Calculated properties

Within PBEsol, a neutral Y vacancy in YB6 [Pm-3m] (28-atom cell, Y-rich) (remark: doubtful: it includes the strain energy of another functional's geometry) is found to have an E_f of 3.35 eV. A neutral Ag vacancy in cubic Ag2O (Ag-rich environment, 24 atoms per supercell) was studied in PBE (remark: doubtful: it includes the strain energy of another functional's geometry), where its E_f equals 0.08 eV. A neutral As-on-Sb antisite (site 1 of 2) in Ga3AsSb2 [P3m1] (under +3% of biaxial strain in the (0001) plane ({111} on the underlying cubic axes), 24-atom cell, from the pure elements) was studied in PBE (remark: doubtful: it includes the strain energy of another functional's geometry), where its E_f equals -0.53 eV. Within r2SCAN, a neutral Hf antisite on the Ti site (site 2 of 3) in HfTi6N7 [P-1] (28-atom supercell, referenced to the pure elements) (remark: doubtful: it includes the strain energy of another functional's geometry) is found to have an E_f of -0.02 eV. Within SevenNet-l3i5 (machine-learned potential), a neutral O vacancy in CaSO4 [F-43m] (24-atom supercell, referenced to the pure elements) is found to have an E_f of 3.00 eV. Within PBE, a neutral Ti vacancy (site 3 of 3) in Ti3Hf2C2N3 [R3m] (40-atom supercell, referenced to the pure elements) is found to have an E_f of 6.23 eV. Within optB88-vdW, a neutral Al-on-As antisite (next to 1 Ga and 3 In) in In2GaAlAs4 [R3m] (32-atom cell, from the pure elements) (remark: doubtful: it includes the strain energy of another functional's geometry) is found to have an E_f of 1.82 eV. Within SevenNet-l3i5 (machine-learned potential), a neutral Zn vacancy in CdZnO2 [P-4m2] (32-atom cell, from the pure elements) is found to have an E_f of 4.85 eV. A neutral S antisite on the Te site in Ge3SSeTe [P3m1] (24-atom supercell, referenced to the pure elements) was studied in r2SCAN (remark: doubtful: it includes the strain energy of another functional's geometry), where its E_f equals -0.50 eV. A neutral Bi antisite on the In site in In2SbBi [P4mm] (32-atom supercell, referenced to the pure elements) was studied in PET-MAD-S 1.6 (machine-learned potential) (remark: doubtful: it includes the strain energy of another functional's geometry), where its E_f equals 0.47 eV. A neutral As interstitial in GaAl3As2SbP [Pm] (32-atom supercell, referenced to the pure elements) was studied in PBE (remark: doubtful: it includes the strain energy of another functional's geometry), where its E_f equals 2.86 eV. A neutral interstitial H atom in CdHgSSe [R3m] (28-atom supercell, referenced to the pure elements) was studied in LDA, where its E_f equals 1.02 eV. A neutral Ru antisite on the W site (site 2 of 2) in W2RuIrO8 [Cmm2] (24-atom supercell, referenced to the pure elements) was studied in r2SCAN+rVV10 (remark: doubtful: it includes the strain energy of another functional's geometry), where its E_f equals 2.28 eV. Within PBE+D3(BJ), a neutral Se vacancy (site 1 of 3) in W2SSe3 [P3m1] (24-atom supercell, referenced to the pure elements) is found to have an E_f of 3.06 eV. A neutral Sn vacancy in SnHfO4 [Cmmm] (24-atom cell, from the pure elements) was studied in SevenNet-0 (machine-learned potential), where its E_f equals 10.90 eV. A neutral Te vacancy (next to 4 Zn) in CdZn5S3Te3 [P3m1] (36-atom supercell, referenced to the pure elements) was studied in MACE-MPA-0 (machine-learned potential), where its E_f equals 3.13 eV. A neutral Se vacancy (site 1 of 3) in NbMoSSe3 [P3m1] (24-atom cell, from the pure elements) was studied in PBE+D2 (remark: doubtful: it includes the strain energy of another functional's geometry), where its E_f equals 2.36 eV. A neutral C interstitial in Be5Pd [Cm] (under -0.5% of biaxial strain in the (110) plane, 36-atom cell, Pd-rich) was studied in PBE, where its E_f equals 3.26 eV. Within PET-MAD-S 1.6 (machine-learned potential), a neutral Sn-on-Zn antisite in ZnSnCTe [R3m] (28-atom cell, from the pure elements) is found to have an E_f of 1.77 eV. Within PBEsol, a neutral Fe vacancy in CaFeOS [P63mc] (32-atom supercell, referenced to the pure elements) (remark: not the ground state) is found to have an E_f of 0.61 eV. Within AM05, a neutral Lu vacancy in LuYAl2O6 [Imm2] (40-atom supercell, referenced to the pure elements) (remark: doubtful: it includes the strain energy of another functional's geometry) is found to have an E_f of 12.73 eV. Within PBE, a neutral P vacancy (site 1 of 3) in Al2PAs [Pm] (24-atom cell, from the pure elements) is found to have an E_f of 4.02 eV. A neutral C vacancy (next to 2 C) in SiC [Amm2] (32-atom supercell at +3% equibiaxial strain in (001) of the ordered lattice, silicon-rich environment) was studied in PBE (remark: doubtful: it includes the strain energy of another functional's geometry), where its E_f equals 1.92 eV. Within rev-vdW-DF2, a neutral N vacancy (next to 6 Mo) in WMo3N4 [P-6m2] (32-atom supercell, referenced to the pure elements) (remark: doubtful: it includes the strain energy of another functional's geometry) is found to have an E_f of 1.76 eV. A neutral interstitial O atom in MoSi2-type OsAl2 (-1.6% biaxial (001) strain, 27-atom supercell, Os-rich conditions) was studied in LAK (remark: doubtful: it includes the strain energy of another functional's geometry), where its E_f equals -1.03 eV. A neutral Ni interstitial in Mg3Ni20B6 [Fm-3m] (29-atom cell, from the pure elements) was studied in r2SCAN (remark: doubtful: it includes the strain energy of another functional's geometry), where its E_f equals 2.47 eV. Within PET-OMat-S (machine-learned potential), a neutral C vacancy in Ti3CN2 [P-3m1] (24-atom supercell, referenced to the pure elements) is found to have an E_f of 1.05 eV. Within MACE-MPA-0+D3(BJ) (machine-learned potential), a neutral Se antisite on the Sb site in SbInSe2Te [R3m] (35-atom supercell, referenced to the pure elements) is found to have an E_f of 1.13 eV. Within PBE, a neutral Mg interstitial in MgZn2O3 [P3m1] (24-atom supercell under +0.75% (0001) biaxial strain ({111} of the parent cubic lattice), pure-element chemical potentials) is found to have an E_f of 1.66 eV. Within PBE+D3(BJ), a neutral N vacancy (site 2 of 2) in phenacite-type Ge3N4 (N-rich environment, 28 atoms per supercell) (remark: doubtful: it includes the strain energy of another functional's geometry) is found to have an E_f of 2.80 eV. A neutral S vacancy (site 1 of 8) in HfSn3S8 [Cm] (24-atom supercell, referenced to the pure elements) was studied in optB86b-vdW (remark: doubtful: it includes the strain energy of another functional's geometry), where its E_f equals 1.71 eV. Within SevenNet-l3i5 (machine-learned potential), a neutral C-on-Si antisite in ZrSiC2 [R3m] (28-atom cell, from the pure elements) is found to have an E_f of 4.46 eV.